Calculated properties

Crystal & Space group & Case & Functional & Remark & Result \\
\hline
1T-TaSe2 & P-3m1 & +0.8% uniaxial strain along [11-20] & r2SCAN+D3(BJ) & - & lowest optical phonon at the zone centre (negative if imaginary) 152.6 cm⁻¹ \\
YScC & P2/m & +2.4% uniaxial deformation along [010], cell otherwise fixed & PET-OMat-S (machine-learned potential) & without LO-TO splitting & highest zone-center phonon frequency 502 cm⁻¹ \\
La2LuAlO6 & R-3 & - & DFT-r2SCAN & - & volume 13 Å³ per atom \\
YInF4 & C2/c & - & DFT-HSE06 & - & calculated smallest direct gap 3.609 eV \\
sinoite (Si2N2O) & - & under biaxial strain of -4.5% in the (010) plane, other dimensions fixed & DFT-r2SCAN & - & calculated smallest direct gap 6.574 eV \\
Hf4CN & I-4m2 & - & OFR2 & - & density of states within about 0.2 eV of the Fermi level 0.382 states/eV per atom \\
Zr2Pt3In2 & R-3m & - & DFT-HSE06 & - & volume 20 Å³ per atom \\
BaScSn & P4/nmm & - & DFT-r2SCAN & - & resistivity at 300 K 78 μΩ cm \\